Simulation summary

Task: estimate the rev-vdW-DF2//r2SCAN+rVV10 result for the reaction O-H* + Ru(tmm)(CO)3 → O-Ru(CO)3(tmm·H)* (Ru(tmm)(CO)3 = tricarbonyl(trimethylenemethane)ruthenium) at a full inhibitor layer of 2,2,6,6-tetramethyl-3,5-heptanedione (enol) (bound by Hthd + OH* → C11H19O2* + H2O; 1.4 per nm²) on a-SiO2 (4.1 OH/nm²) (1.45 nm² supercell) (remark: not checked against measurements; one patch of a glass that a learned potential made; the reference layer relaxed to a lower form; the slab has a lower form).
Answer: final-state energy with products adsorbed, relative to reactants at infinite separation 0.76 eV

Task: estimate the r2SCAN+rVV10//rev-vdW-DF2 result for CHCOH* → CHCO* + H* on Co(0001) (remark: not checked against measurements).
Answer: energy of reaction with all species adsorbed separately -0.31 eV

Q: What does optB88-vdW//rev-vdW-DF2 give for HCOOH* → CHOH* + O* on Rh(211) (remark: not checked against measurements)?
A: The energy of reaction with all species adsorbed separately is -0.10 eV.

Q: What does rev-vdW-DF2 give for MoCl4* → MoCl3* + Cl* on the Si-terminated Mo3Si(110) surface (remark: this method puts whole depositions too far uphill)?
A: The energy of reaction with all species adsorbed separately is -0.46 eV.

Q: What does rev-vdW-DF2 give for the reaction CCC* → C2* + C* on Ru(10-11) (remark: not checked against measurements)?
A: The energy of reaction with all species adsorbed separately is -0.66 eV.

Q: What does HSE06-D3(BJ)//r2SCAN+rVV10 give for the reaction Mo(cht)(CO)2* + H2 → MoH(CO)2(cht·H)* on amorphous Al2O3 with 7.2 OH per nm², carrying the product of Mo(cht)(CO)3 → Mo(cht)(CO)2* + CO (1.11 nm² cell) (remark: not checked against measurements; one patch of a glass that a learned potential made; the slab has a lower form)?
A: The final-state energy with products adsorbed, relative to reactants at infinite separation is 0.53 eV.

Q: What does ωB97M-V//r2SCAN+rVV10 give for the reaction O-H* + Hf(OiPr)4 → O-Hf(OiPr)3* + iPrOH (Hf(OiPr)4 = tetraisopropoxohafnium) on model native oxide of W: a-WO3, 4.1 OH nm⁻² (1.46 nm² supercell) (remark: not checked against measurements; one patch of a glass that a learned potential made; other bonds change too)?
A: The final-state energy with products adsorbed, relative to reactants at infinite separation is -2.94 eV, the reaction energy to the fully separated products, referenced to the separated reactants is -1.58 eV and the desorption energy of the gaseous by-product is 1.36 eV.

Q: What does r2SCAN+rVV10 give for the reaction [C4H10O3P]H* + Hf(NMe2)4 → [C4H10O3P]Hf(NMe2)3* + HNMe2 (Hf(NMe2)4 = tetrakis(dimethylamido)hafnium) at a full inhibitor layer of butylphosphonic acid (bound by BuPO3H2 + OH* → PC4H10O3* + H2O; 3.4 per nm²), less one molecule per cell, on a-TiO2 (4.1 OH/nm²) (1.46 nm² supercell) (remark: not checked against measurements; one patch of a glass that a learned potential made; the reference layer relaxed to a lower form)?
A: The final-state energy with products adsorbed, relative to reactants at infinite separation is -2.42 eV and the reaction energy to the fully separated products, referenced to the separated reactants is -1.80 eV.

Task: estimate the r2SCAN on r2SCAN+rVV10 geometries result for the reaction Si-O + H2 → Si-H + H-O of one molecule with one Si-O bond in Si2N2O with an amorphous structure (avg. over 3 typical bond sites) (remark: the same calculation in r2SCAN+rVV10 missed its lab check on reaction energies; a learned potential made the glass; at some sites the attacked bond doesn't fully break).
Answer: reaction energy relative to the gas-phase molecule and the pristine glass (negative = exothermic) 2.21 eV

Q: What does r2SCAN+rVV10//rev-vdW-DF2 give for the reaction Cu(P(CH3)3)(Cp)* → Cu(cyclo[CCHCHCHCH])(P(CH3)3)* + H* on Al-terminated θ-CuAl2(001) (remark: this method puts whole depositions too far uphill)?
A: The energy of reaction with all species adsorbed separately is -0.19 eV.

Task: estimate the rev-vdW-DF2//r2SCAN+rVV10 result for the reaction [C2H6N]* + Ru(EtCp)(dmpd) → dmpd* + [C2H6N]Ru(EtCp)* (Ru(EtCp)(dmpd) = (2,4-dimethylpentadienyl)(ethylcyclopentadienyl)ruthenium) at a full inhibitor layer of bis(dimethylamino)dimethylsilane (bound by SiMe2(NMe2)2 → SiC4H12N* + C2H6N*; 1.1 per nm²), less one molecule per cell, on bare TiN(100) (1.78 nm² cell) (remark: not checked against measurements; a structure isn't fully relaxed; its electronic state is in doubt; other bonds change too).
Answer: final-state energy with products adsorbed, relative to reactants at infinite separation 0.70 eV

Q: What does rev-vdW-DF2 give for decomposition of adsorbed Co(CH2CHCH2)(CO)2 to adsorbed Co(CH2CHCH2)(CO) and adsorbed CO on Al/Co-terminated CoAl(110) (remark: this method puts whole depositions too far uphill)?
A: The energy of reaction with all species adsorbed separately is -0.25 eV.

Task: estimate the r2SCAN+rVV10 result for the reaction Si-C + HF → Si-F + H-C of one molecule with one Si-C bond in amorphous SiCN:H dielectric whose H atomic fraction is 21% (represented by Si46N32C26H28) (single site chosen for low TS energy, bond length: 1.96 Å, attacked Si coordination: 1 N + 3 C, leaving C coordination: 4 Si, angles to the bond at that C: 85°, 110°, 132°) (remark: this method missed its lab check on reaction energies; the glass is a bond-switching model; this glass's gap and easiest reactions may be those of defects).
Answer: reaction energy relative to the gas-phase molecule and the pristine glass (negative = exothermic) -0.95 eV

Q: What does optB88-vdW//rev-vdW-DF2 give for the NH2 + O → NH + OH reaction with all species adsorbed on Mo(111) (remark: not checked against measurements)?
A: The energy of reaction with all species adsorbed separately is 0.38 eV.

Q: What does rev-vdW-DF2//r2SCAN+rVV10 give for the reaction Al (adatom) + Si (top layer) → Al (top layer) + Si (adatom) (an adatom's exchange into the top layer) on clean Si(001)-(2×1) surface, ε_xx = ε_yy = −3.0% (2.22 nm² surface cell) (remark: not checked against measurements)?
A: The reaction energy ΔE is 0.34 eV.

Task: estimate the rev-vdW-DF2 result for CH3CH(CH2)NC(CH3)NC(CH2)CH3* → CH3C(CH2)NC(CH3)N* + CH3CHCH2* on Cu(111) (remark: not checked against measurements).
Answer: energy of reaction with all species adsorbed separately 0.45 eV

Q: What does optB88-vdW//rev-vdW-DF2 give for the surface step cyclo[CH(SiI3)CHCHCHCH]* → (Cp)* + SiI3* on the Si-terminated C54-TiSi2(111) surface (remark: not checked against measurements; the surface itself rearranges)?
A: The energy of reaction with all species adsorbed separately is -0.93 eV.

Task: estimate the optB88-vdW//rev-vdW-DF2 result for the reaction Mo(cyclo[CCHCHCHCHCH])* → Mo* + cyclo[CCHCHCHCHCH]* on Mo/N-terminated β-Mo2N(001) (remark: this method puts whole depositions too far uphill).
Answer: energy of reaction with all species adsorbed separately 0.21 eV

Q: What does PBE0-D3(BJ) on r2SCAN+rVV10 geometries give for the reaction Si-O + HF → Si-F + H-O of one molecule with one Si-O bond in amorphous SiO_x (x = 1.5) in a supercell of composition Si44O66 (for one representative 1.64 Å Si–O bond, attacked Si coordinated by 4 O, leaving O by 2 Si, Si–O–Si angle 124°) (remark: the same calculation in r2SCAN+rVV10 missed its lab check on reaction energies; the glass is a bond-switching model)?
A: The reaction energy relative to the gas-phase molecule and the pristine glass (negative = exothermic) is 0.41 eV.

Task: estimate the r2SCAN+rVV10 result for the etch step *NH + HBr(g) → Br (held as an anion, near the surface but with no covalent bond to it) + *NH-H (HBr splitting its H-Br bond) on GaN(10-10) surface with one OH on every surface Ga atom and one H on every surface N atom (0.99 nm² surface cell) (remark: not checked against measurements; other bonds change too).
Answer: ΔE (separated reactants → product) -1.12 eV

Q: What does rev-vdW-DF2//r2SCAN+rVV10 give for the reaction O-H* + WCl5 → O-WCl4* + HCl on a-HfO2 (6.7 OH/nm²) (1.19 nm² supercell) (remark: not checked against measurements; one patch of a glass that a learned potential made)?
A: The ΔE_r for non-interacting reactants going to non-interacting products, with the surface annealed is -1.97 eV.

Q: What does optB88-vdW//rev-vdW-DF2 give for the reaction SiOC(CH3)(CHC(CH3)(O))* → acac* + Si* on Si-terminated NiSi2(111) (acac: acetylacetonate) (remark: not checked against measurements)?
A: The energy of reaction with all species adsorbed separately is 0.23 eV.

Q: What does rev-vdW-DF2//r2SCAN+rVV10 give for the reaction Ga(CH3)3(g) → Ga(CH3)2* + CH3* (dissociative adsorption) at two neighbouring rebonded atoms at a step's foot (bare Si and bare Si) on H-covered Si(001)-(2×1) with rebonded SB step edges, apart from the reacting sites (4.73 nm² surface cell) (remark: not checked against measurements)?
A: The reaction energy ΔE, separated reactants → product is -2.98 eV.

Q: What does rev-vdW-DF2 give for the decomposition of surface-bound Al(CH3)3F to surface-bound Al(CH3)2F and CH3 on aluminum-terminated RuAl(100) (remark: this method puts whole depositions too far uphill)?
A: The energy of reaction with all species adsorbed separately is -0.18 eV.

Q: What does optB88-vdW//rev-vdW-DF2 give for the reaction AlH(CH3)2F* + RhF5* → Al(CH3)2F* + RhHF5* on the Al/Rh-terminated RhAl(110) surface (remark: this method puts whole depositions too far uphill; a pose with a barely broken bond is lower; the surface itself rearranges)?
A: The energy of reaction with all species adsorbed separately is 1.46 eV.

Q: What does r2SCAN+rVV10 give for the reaction AlMe2* → AlMe* + Me* (further dissociation; following AlMe3 → AlMe2* + Me*; the grafted Al is bonded to four W of the surface) on uncovered W(110) surface (1.13 nm² surface cell) (remark: not checked against measurements)?
A: The reaction energy ΔE is -0.41 eV and the reaction energy into the product at the optimal site identified is -0.87 eV.

Task: estimate the r2SCAN+rVV10//rev-vdW-DF2 result for the CH3NC(CH3)O + O → CH3C(O)NCH2 + OH reaction with all species adsorbed on Ir(111) (remark: not checked against measurements).
Answer: energy of reaction with all species adsorbed separately 0.13 eV

Task: estimate the optB88-vdW//rev-vdW-DF2 result for the reaction SiN(C(CH3)(NCH(CH3)2))(CH(CH3)2)* → iPr-amd* + Si* on Si-terminated CoSi2(111) (iPr-amd: N,N'-diisopropylacetamidinate) (remark: not checked against measurements).
Answer: energy of reaction with all species adsorbed separately 0.55 eV

Q: What does ωB97M-V//r2SCAN+rVV10 give for the reaction O-H* + O-SiH3* → (O)2SiH2* + H2 (later ligand exchange; following O-H* + SiH3(NiPr2) → O-SiH3* + HNiPr2; the grafted Si is bonded to one O of the surface) on amorphous InGaZnO4 with 6.9 OH per nm² (1.16 nm² cell) (remark: not checked against measurements; may be largely strain; one patch of a glass that a learned potential made)?
A: The overall reaction energy, products separated is -0.70 eV, the ΔE_rxn (adsorbed products, before desorption) is -0.79 eV and the desorption energy of the gaseous product is 0.09 eV.

Task: estimate the RPBE//rev-vdW-DF2 result for the reaction AlFI3* → AlFI2* + I* on Al-terminated γ-TiAl(110) (remark: this method puts whole depositions too far uphill).
Answer: energy of reaction with all species adsorbed separately -0.48 eV

Q: What does optB88-vdW//rev-vdW-DF2 give for the reaction NH3* + Br* → NH2* + HBr* on Si-terminated hexagonal MoSi2(10-11) (remark: not checked against measurements; the surface itself rearranges)?
A: The energy of reaction with all species adsorbed separately is 0.81 eV.

Task: estimate the r2SCAN+rVV10 result for the reaction C4H12NOSi* + H2O → C4H13NOSi + OH* at a full inhibitor layer of bis(dimethylamino)dimethylsilane (bound by SiMe2(NMe2)2 + H* → SiC4H12N* + C2H7N; 1.4 per nm²) on Cu2O(100) with 5.6 bridging OH per nm² (a model of copper's native oxide) (1.43 nm² cell) (remark: this method missed its lab check on layers' densities and losses).
Answer: final-state energy with products adsorbed, relative to reactants at infinite separation 0.71 eV, reaction energy to the fully separated products, referenced to the separated reactants 0.82 eV and desorption energy of the gaseous by-product 0.11 eV